Within HSE06 (relaxed in HSE06), the F_O defect in melt-quenched amorphous InGaZnO<sub>4</sub> (quench rate: 270 K/ps) (mean of the values at the individual sites) (remark: a learned potential made the glass; not checked against measurements; the sites that gave a value needn't be typical) is found to have a ΔE for filling V_O with ½F<sub>2</sub> (q = 0 → +1, E<sub>F</sub> = E<sub>CBM</sub>, negative if favorable) of -4.27 eV and a ΔE for filling V_O with ½F<sub>2</sub> (q = +2 → +1, E<sub>F</sub> = E<sub>CBM</sub>, negative if favorable) of -4.45 eV.
Within r²SCAN, N<sub>O</sub>–Sn<sub>Hf</sub> in monoclinic HfO<sub>2</sub> (-1 charge state, on the oxygen site with 4 hafnium neighbors between 2.14 and 2.25 Å) (remark: such values missed their lab check) is found to have an O 1s initial-state CLS (binding-energy scale, perfect-crystal reference) of one atom at a distance of 5.0 Å from the defect centre of -0.30 eV.
Os<sub>Si</sub> in α-quartz SiO<sub>2</sub> (charge +1, spin 1/2, about C2 symmetry, nucleus: Os with 4 O at 1.80 to 1.83 Å, part of the defect and with the most spin) was studied in HSE (remark: transition-metal guests' couplings missed their lab check; the orbital term is left out, and may be large; the isotropic part lacks core polarization; in a test radical the isotropic part was over 25% off the all-electron value), where its ¹⁸⁹Os anisotropic hyperfine parameter b (A<sub>∥</sub> = a + 2b) equals -73.7 MHz.
the reaction CHCHCHC(CH)CHC* + O* → CCHCHC(CH)CHC* + OH* on the Ru(0001) surface was studied in r2SCAN+rVV10//rev-vdW-DF2 (remark: the same calculation in rev-vdW-DF2 missed its lab check), where its activation energy E<sub>a</sub> (reference: reactants adsorbed separately) equals 1.67 eV.
Within rev-vdW-DF2, the dissociation of adsorbed PO into adsorbed O and P on Mo(110) (remark: this method missed its lab check) is found to have an activation barrier relative to the adsorbed reactant of 0.13 eV.
the polar o-phase of Hf<sub>0.5</sub>Zr<sub>0.5</sub>O<sub>2</sub> (space group Pca2_1) doped with W at 12.5% of cation sites and charge-balanced by vacancies on 6.25% of cation sites (unstressed, one Zr<sub>14</sub>Hf<sub>12</sub>W<sub>4</sub>O<sub>64</sub> special quasi-random structure, single-domain, long axis labelled 1, positive 3 along the polarization relative to the fluorite parent phase) was studied in r²SCAN (remark: not checked against measurements; the polar phase is strongly distorted; functionals disagree widely), where its 33 component of the piezoelectric stress tensor e equals -1.16 C m⁻².
Within HSE, Ti<sub>i</sub> in Si (lowest formation energy configuration for each q) is found to have a min eig(P<sub>ij</sub>), elastic dipole tensor, q = +2, E<sub>F</sub> − E<sub>VBM</sub> = 0 (positive for expansion) of 6.5 eV, an intermediate principal double-force moment of the defect (elastic dipole, positive = expansive), charge +2, Fermi level at the top of the valence band of 6.5 eV and a P<sub>max</sub>(q = +2, E<sub>F</sub> = E<sub>VBM</sub>), largest eigenvalue of the elastic dipole tensor (positive = expansion) of 7.1 eV.
Within r2SCAN-D4//ωB97X-D3(BJ), gaseous IrCl3(OH)⁻ (triplet, anion of: trichloro(hydroxo)iridium) (remark: the singlet is spin-contaminated, so the true gap is probably about twice this) is found to have a triplet-to-singlet electronic energy change of 0.23 eV.